r²SCAN+rVV10 predicts that Mo/Al(111) (single adatom, 1.5% biaxial tensile strain) (remark: functionals disagree on its spin) has a nearest Al neighbor distance at the minimum-energy binding site of 2.49 Å, an adsorption height at the most stable site, measured from the clean surface's topmost atom of 1.74 Å, a net Bader charge at the lowest-energy adsorption site of -1.36 e and an absolute value of the Hirshfeld-projected spin moment on the adatom, most stable site of 2.65 μB.

PBEsol on HSE06 geometries gives Co on Mg's site in MgO (space group Fm-3m) (charge 0, spin 3/2, about D2h symmetry, nucleus: O with 5 Mg at 2.09 to 2.10 Å and 1 Co at 2.12 Å, 2.12 Å from the atom with the most spin, mean of 2 alike) (remark: a mean over unlike nuclei or directions; another electronic state than HSE06's) a ¹⁷O A_iso of -12.7 MHz, an electron–nuclear dipolar coupling constant T for ¹⁷O (A∥ = A_iso + 2T) of -3.26 MHz, a ¹⁷O quadrupole coupling constant of -1.45 MHz and an atomic spin population (Voronoi partitioning) of 0.067 electrons.

DFT-r2SCAN predicts that La on Si's site with added H near the interface of nitrided SiO2 on the polar faces of 4H-SiC (2.9 Å deep on the 4H-SiC side of interface 1, nitrided SiO₂/Si-face 4H-SiC(0001)) (remark: one site in one model; not checked against measurements) has a dissociation energy for release of a free H atom, defect charge q = +1 in both initial and final states of 2.40 eV, a dissociation energy for release of a free H atom, defect charge q = 0 in both initial and final states of 1.98 eV, a dissociation energy for release of a free H atom, defect charge q = -1 in both initial and final states of 0.93 eV, a H binding energy E_B w.r.t. the free atom in the p-type limit (E_F at the VBM of 4H-SiC, positive means bound) of 2.40 eV, a H binding energy E_b (free-atom reference, positive if bound, E_F at 4H-SiC midgap) of 1.51 eV and a binding energy relative to an isolated H atom with the Fermi level at the conduction band minimum of 4H-SiC (positive = bound) of 0.93 eV.

HISS predicts that interstitial H near the interface of HfO2/SiO2 on Si0.75Ge0.25(001) strained to Si (0.6 Å into the Si0.75Ge0.25 from interface 1, the upper (001) face of Si0.75Ge0.25 against SiO2, bonded to 2 Si at charge +1, bonded to 1 Si at charge -1) (remark: one site in one model; shallow levels aren't counted; its rebonding leaves an atom further out short of a bond) has a thermodynamically stable charge state for E_F at the Si₀.₇₅Ge₀.₂₅ valence band maximum of 1 e and a stable charge state for the Fermi level at the Si₀.₇₅Ge₀.₂₅ conduction band minimum of -1 e.

LAK on r²SCAN geometries predicts that an O atom (bonded to 1 In, 1 Ga and 1 Zn; 3.85 Å from the defect) at interstitial H (charge -1; as a hydroxyl; nearest metals Zn at 2.5 Å, In at 2.5 Å, Zn at 2.5 Å, In at 2.6 Å and Zn at 2.6 Å) in amorphous InGaZnO4 (cooled at 3 K/ps) (remark: such values missed their lab check; a learned potential made the glass; it may ionize in a larger cell; metals trap two of the electrons, and in HSE06 such forms are almost never as stable as charge +1; includes a lasting rearrangement of the glass) has a nuclear quadrupole coupling constant C_Q of ¹⁷O of 4.99 MHz.

r²SCAN-D4//ωB97X-D3(BJ) predicts that the reactant complex for gas-phase oxidative addition of Si₂H₆ to Mo(CH₂CHCHCH₂)₂ to give Mo(CH₂CHCHCH₂)₂(SiH₃)₂ (in the S = 1 spin state) (remark: not checked against measurements) has a relative enthalpy at 298 K (vs. separated reactants) of -48.2 kJ/mol.

r²SCAN on HSE06 geometries predicts that the Cl_O-Ge_Al complex in alpha-Al₂O₃ (space group R-3c) (charge +1, spin 1/2, about C1 symmetry, nucleus: Cl with 3 Al at 2.12 to 2.25 Å and 1 Ge at 2.38 Å, part of the defect, 2.38 Å from the atom with the most spin) (remark: this charge is never the stable one; the isotropic part lacks core polarization; in a test radical the isotropic part was over 25% off the all-electron value) has an a_iso(³⁵Cl) of 39.4 MHz and a ³⁵Cl dipolar hyperfine constant T (A∥ = a_iso + 2T) of 9.94 MHz.

DFT-r2SCAN gives a Cd_P center in MoP (space group P-6m2) (remark: not checked against measurements) a defect formation energy of dissolved Cd, chemical potentials fixed by bulk Cd and bulk P of 4.03 eV.

DFT-HSE06 predicts that the P_Si-Ti_Si complex in beta-Si₃N₄ (charge 0, spin 1/2, about C1 symmetry, nucleus: Si with 4 N at 1.67 to 1.74 Å, 2.98 Å from the atom with the most spin) (remark: the isotropic part lacks core polarization) has a smallest-magnitude principal value of the ²⁹Si hyperfine tensor of -19.8 MHz, a median-magnitude eigenvalue of A(²⁹Si) of -19.9 MHz and a largest-magnitude principal component of A(²⁹Si) of -24.5 MHz.

DFT-r2SCAN gives an In atom (bonded to 4 O; to 5 O without the defect; 3.18 Å from the defect) at interstitial H (charge -1; as a hydroxyl; nearest metals Zn at 2.4 Å, In at 2.5 Å, Zn at 2.6 Å, In at 2.8 Å and In at 3.1 Å) in amorphous In-Zn oxide (In:Zn = 2:1) (remark: not checked against measurements; a learned potential made the glass; metals trap two of the electrons, and in HSE06 such forms are almost never as stable as charge +1; includes a lasting rearrangement of the glass; without the cell's charged background, about 0.2 eV higher per unit of positive charge; with the core hole its sign may differ) an initial-state In 1s core-level binding energy shift relative to the In average in the defect-free film of -0.26 eV and an initial-state In 1s core-level binding energy shift relative to the same atom in the defect-free structure of 0.13 eV.

r²SCAN with half a core hole gives an O atom (neighbours In at 2.12 Å (which has 6 O), In at 2.16 Å (5 O), In at 2.20 Å (7 O), In at 2.27 Å (6 O)) in amorphous indium-gallium oxide (2:1 In:Ga) (defect-free, melt-quenched sample 2, broadened by 1 eV, energy scale aligned to the experimental peak of ZnO) (remark: not checked against measurements; a learned potential made the glass) an O K-edge XAS peak cross-section (1st of 3 peaks) of 1.12 Mb, an oxygen K-edge photoabsorption cross section at peak 2 of 3 of 0.91 Mb and a σ_abs at the 3rd of 3 O K-edge peaks of 0.48 Mb.

HSE06 on r²SCAN+rVV10 geometries gives a free-standing (001) film of 6 cation layers cut from tetragonal (P42/nmc) HfO2 (indexed on a 3.6 × 3.6 × 5.2 Å cell, with 4 H2O taken up on each face per 25 Å² cell) (remark: not checked against measurements; it may have no barrier to the lower form; only metastable) an E_rel w.r.t. monoclinic P21/c bulk and H₂O(g) at 0 K of 31.5 meV per cation.

ωB97M-V/C-PCM//B3LYP-D4 with no outer waters gives the aqueous equilibrium [Pb(C3H4N2)(H2O)3]²⁺ + C3H4N2 ⇌ [Pb(C3H4N2)2(H2O)2]²⁺ + H2O (ligand, in any protonation state: imidazole) (remark: the same calculation in ωB97M-V/SMD missed its lab check) a binding constant expressed as log10 K at 25 °C of 3.1.

RPBE ΔSCF on r²SCAN+rVV10 geometries gives a Cl atom (in Cl3OW; bonded to W, and to Co of the surface) of reacted WOCl4 (split into Cl3OW (on Co) and Cl (on Co)) on clean Co(0001) (adsorption density 1.19 nm⁻²) (remark: not checked against measurements; other products may be lower) a Cl 2p3/2 BE shift (after adding the work function of the surface without adsorbates, reference: Cl attached to W in WOCl₄ vapor) of -2.25 eV.

LAK ΔSCF on r²SCAN geometries gives amorphous indium-zinc oxide (1:2 In:Zn) (melt-quench model no. 6, without defects) (remark: such values missed their lab check; a learned potential made the glass) a Δ(ΔBE) vs. crystalline In₂O₃ (mean O 1s BE minus mean In 3d BE) of -0.06 eV and a Δ(ΔBE) vs. crystalline ZnO (mean O 1s BE minus mean Zn 2p BE) of -0.51 eV.

transition-state theory on r²SCAN+rVV10 gives the reaction Al-N + H2 → Al-H + H-N of one molecule with one Al-N bond in Al₃O₃N in the amorphous state (one 2.04 Å bond chosen for a low-energy saddle point, first shell 1 O + 3 N around the attacked Al and 4 Al around the leaving N, whose remaining bonds make angles of 107°, 110° and 112° with that bond) (remark: not checked against measurements; a learned potential made the glass; other bonds change too; no tunnelling or back reaction) a log₁₀ A (pre-exponential factor A in s⁻¹, with zero-point correction, 25 °C) of 12.3, a log₁₀ A (pre-exponential factor A in s⁻¹, with zero-point correction, 400 °C) of 12.4 and a log₁₀ A (pre-exponential factor A in s⁻¹, with zero-point correction, 900 °C) of 12.4.